Within HSE06, Cu2 Ga1 Pd1 in P4/mmm is found to have a formation energy of -0.4 eV/atom.